First-principles data

compound  space group  theory  difference between the lowest direct and fundamental band gaps (E_dir − E_g) in DD-r2SCANH [eV]
trigonal La2NiH6  #156  DD-r²SCANH with spin-orbit coupling  0.19
monoclinic La2Be2TiO7  #4  DD-r²SCANH with spin-orbit coupling  0.11
tetragonal Rb2TaOF5  #79  DD-r²SCANH with spin-orbit coupling  0.00
orthorhombic Ba2Be2HfO6  #21  DD-r²SCANH with spin-orbit coupling  0.20
trigonal Li2SnSe3  #162  DD-r²SCANH with spin-orbit coupling  0.34
tetragonal TlTcO4  #88  DD-r²SCANH with spin-orbit coupling  0.08
monoclinic NaLi3(SO4)2  #3  DD-r²SCANH  0.12
RbTlO2  R-3m  DD-r²SCANH with spin-orbit coupling  0.11